When a bilayer with Bi2Te2Se on top of MgPSe3 is calculated with HSE06 with a spin-orbit shift, the calculated lower sheet's gap is 3.039 eV and the calculated upper sheet's gap is 0.506 eV.
When NiPt5Bi [P4/mmm] is calculated with DFT-r2SCAN, the energy above hull is 71 meV/atom, the states at Fermi level is 0.63 per eV per atom, the unenhanced Sommerfeld coefficient is 10.43 mJ/(mol K²) and the formation energy with spin-orbit coupling is -0.013 eV/atom.
We ran DFT-r2SCAN on Cr3B4 [Immm] and found that its permittivity at 633 nm (ε1) is 0.72.
When Mg4HgS5 [R3m] is calculated with DFT-r2SCAN, the rms displacement at 298 K (Mg, c) is 0.119 Å, the rms displacement at 298 K (Mg, perpendicular to c) is 0.115 Å, the rms displacement at 298 K (Hg, c) is 0.187 Å, the rms displacement at 298 K (Hg, perpendicular to c) is 0.183 Å, the rms displacement at 298 K (S, c) is 0.117 Å and the rms displacement at 298 K (S, perpendicular to c) is 0.118 Å.
When the 193Ir Mössbauer spectrum of YIrB4 [I4/mmm] is calculated with DFT-r2SCAN, the quadrupole splitting (Ir) is 2.19 mm/s, the field gradient Vzz (Ir) is 14.2 ×10²¹ V/m² and the field gradient's asymmetry (Ir) is 0.11.
When AsN2H6 [P-1] is calculated with r²SCAN+rVV10 shifted to the HSE06 gap, the direct absorption at 589 nm is 4.8 per μm.
We ran r²SCAN with spin–orbit coupling on Ni12Cu3Zn [P4/mmm] and found that its magnetic anisotropy constant is 0.011 MJ/m³ and its magnetic anisotropy energy is 0.0010 meV per magnetic atom.
When lithium hexatitanate (Li2Ti6O13) [C2/m] is calculated with DFT-r2SCAN, the vibrational entropy (50 K) is 13 J/(mol K).
We ran DFT-r2SCAN on CaLaPtSi3 [Fmmm] and found that its field gradient's asymmetry (La) is 0.10.
When quadruple perovskite TbCu3Fe4O12 (at 600 K) is calculated with r²SCAN+U, the frequency below which heat is carried in 100 nm grains (50%) is 115 cm-1 and the frequency below which heat is carried in 100 nm grains (90%) is 496 cm-1.
We ran HSE06 with spin–orbit coupling on Ba3Si2As4 [C2/c] and found that its undoped Seebeck coefficient (best conducting, 600 K) is -937 μV/K, its undoped Seebeck coefficient (second, 600 K) is -732 μV/K, its undoped Seebeck coefficient (third, 600 K) is 158 μV/K and its undoped Seebeck coefficient (third, 900 K) is -49 μV/K.
We ran GW (G₀W₀@r²SCAN) on CuAl3P2Se2 [P-4m2] and found that its calculated band gap is 2.2 eV.
We ran r²SCAN with spin–orbit coupling on Sr2CaIrO6 [I4/m] and found that its magnetic anisotropy constant is -0.49 MJ/m³ and its magnetic anisotropy energy is -0.42 meV per magnetic atom.
We ran DFT-r2SCAN on SrVHTeO6 [P2_1/c] (at 300 K) and found that its four phonon percent of heat carrying phonons scattering is 7 and its tunnelling percent of conductivity is 25.
When the 193Ir nuclear gamma resonance (NGR) spectrum of Y2IrSn4 [Amm2] is calculated with DFT-r2SCAN, the quadrupole splitting (Ir) is 0.71 mm/s, the field gradient Vzz (Ir) is 4.34 ×10²¹ V/m² and the field gradient's asymmetry (Ir) is 0.65.
We ran r²SCAN with spin–orbit coupling on NiPdPtGa [F-43m] and found that its magnetic anisotropy constant is 0.13 MJ/m³ and its magnetic anisotropy energy is 0.042 meV per magnetic atom.
When ordered Hg0.5Zn0.5Te [Pmn2_1] is calculated with r²SCAN+rVV10, the field gradient Vzz (Hg) is -3.01 ×10²¹ V/m², the field gradient's asymmetry (Hg) is 0.50, the quadrupole coupling size (Hg) is 28.1 MHz and the highest NQR line (Hg) is 14.6 MHz.
We ran DFT-r2SCAN on Zr6NiAu2 [P-62m] and found that its quadrupole coupling size (Au) is 434 MHz and its highest NQR line (Au) is 217 MHz.
We ran DFT-r2SCAN on strontium sulphate [P6_422] (at 300 K) and found that its frequency below which heat is carried in 100 nm grains (50%) is 62 cm-1.
We ran DFT-r2SCAN on Sn4O(PO4)2 [P2_1/c] and found that its hole Frohlich coupling is 4.73, its hole polaron binding is 244 meV and its hole polaron mass is 11 m_e.
When Nb on Hf's site in Ba2Hf3O8 [C2/m] (site 4h at 0 0.26 0.5) is calculated with r²SCAN with HSE06 band edges, the emission width at 300 K (hole capture at charge 0) is 0.73 eV.
When AgCu2TaS4 [P-42m] is calculated with r²SCAN with spin–orbit coupling, the undoped Seebeck coefficient (a, 900 K) is 70 μV/K.
When Sr5Sn2Sb [I4/mcm] is calculated with DFT-r2SCAN, the field gradient Vzz (Sn) is 21.4 ×10²¹ V/m², the field gradient's asymmetry (Sn) is 0.27, the field gradient Vzz (Sb) is 2.18 ×10²¹ V/m², the field gradient's asymmetry (Sb) is 0.00, the quadrupole coupling size (Sb) is 28.7 MHz and the highest NQR line (Sb) is 8.60 MHz.
We ran DFT-r2SCAN on AgHfO(PO4) [C2/c] (at 300 K) and found that its lattice thermal conductivity (b) is 1.3 W/(m K).